reaction Ir(EtCp)* → Ir* + (EtCp)* on Ir(100)
functional: harmonic transition-state theory on r²SCAN+rVV10//rev-vdW-DF2
remark: the same calculation in rev-vdW-DF2 missed its lab check on barriers; DFT didn't follow the whole path
log₁₀ of the forward rate constant kf (s⁻¹) at 200 °C: -4.1
log₁₀ of the forward rate constant kf (s⁻¹) at 300 °C: -1.2
log₁₀ of the forward rate constant kf (s⁻¹) at 400 °C: 1.0
log10 of the reverse rate coefficient in s⁻¹ per surface site at 300 °C, for unit coverages of the reacting species: -1.2

dissociation of Rh(cyclo[CCHCHCHCH])(COD)* into Rh(COD)* and cyclo[CCHCHCHCH]* on the Rh(111) surface, cod: 1,5-cyclooctadiene
functional: harmonic transition-state theory on optB88-vdW//rev-vdW-DF2
remark: the same calculation in rev-vdW-DF2 missed its lab check on barriers; an adsorbate's ring lies on the surface, and has nearly left its metal
log₁₀ of the forward rate constant kf (s⁻¹) at 200 °C: 6.2
log₁₀ of the forward rate constant kf (s⁻¹) at 300 °C: 7.4
log₁₀ of the forward rate constant kf (s⁻¹) at 400 °C: 8.3

reaction MoH2Cp2* → MoH2(Cp)* + (Cp)* on Mo(111)
functional: harmonic transition-state theory on rev-vdW-DF2
remark: this method missed its lab check on barriers; an adsorbate's ring lies on the surface, and has nearly left its metal; the barrier may be far too high, as the path may not begin at the reactant's lowest pose; it probably has a faster way to split; no saddle, as the path falls straight to the products
log₁₀ of the forward rate constant kf (s⁻¹) at 200 °C: -1.0
log₁₀ of the forward rate constant kf (s⁻¹) at 300 °C: 1.6
log₁₀ of the forward rate constant kf (s⁻¹) at 400 °C: 3.4

reaction Ru(cymene)(tmm)* → Ru(cyclo[C(C(CH3)2)CHCHC(CH3)CHCH])(tmm)* + H* on Ru(0001) precovered with 1.9 tmm per nm², 1.59 nm² cell, cymene: p-cymene, tmm: trimethylenemethane
functional: harmonic transition-state theory on r²SCAN+rVV10//rev-vdW-DF2
remark: the same calculation in rev-vdW-DF2 missed its lab check on clean surfaces' barriers; the barrier may be too high, as the path starts above the reactants' lowest state; may be too fast, as any rise to the separated fragments isn't counted
log₁₀ of the forward rate constant kf (s⁻¹) at 200 °C: 6.6
log₁₀ of the forward rate constant kf (s⁻¹) at 300 °C: 7.5
log₁₀ of the forward rate constant kf (s⁻¹) at 400 °C: 8.2